Simulation summary

orthorhombic Ti2Fe2Ir4CoNi3Ga4 in Fmm2; PBEsol+DMFT; largest local d moment surviving at long times in the paramagnet: 2.350 μB; largest equal-time local magnetic moment of any d shell: 2.613 μB
hexagonal Ti4GeC2P in P-6m2; PBEsol+DMFT; calculated energy band gap: 0.00 eV
monoclinic C4S6 in P21/c; HSE06+D3(BJ) (remark: doubtful: it includes the strain energy of another functional's geometry); formation energy from the elements: 0.23 eV per atom
WMo6 in C2/m, +0.8% biaxial strain in the (001) plane; SG4; D(E) averaged from about 0.2 eV below to about 0.2 eV above E_F: 0.622 states/eV per atom
rhombohedral BaSrZn2 intermetallic in R3m; r2SCAN+SOC; formation energy from the elements: -0.20 eV per atom
hexagonal titanium molybdenum tantalum sulfide (TiMo2TaS8) in P-6m2, under uniaxial strain of -0.8% in the [1-100] direction; r2SCAN+D3(BJ); calculated energy band gap: 0.00 eV
trigonal calcium niobium iron sulfide (Ca3NbFe2S9) in P-3m1; r²SCAN; formation energy from the elements: -1.06 eV per atom
monoclinic lanthanum nickel platinum oxide (La2NiPtO6) in C2/m, up-up-down spin configuration; LMBJ; magnetic moment per atom: 0.07 Bohr magnetons per atom